Crystal, System, Theory, Remark, Stable charge q between the valence and conduction band edges of a-In3GaZn2O8 [e]
C on O's site near the interface of amorphous Al2O3 on amorphous In3GaZn2O8, 5.3 Å into the amorphous In3GaZn2O8 from interface 1, HISS, one site in one model; shallow levels aren't counted; includes a wider rearrangement of the stack, 6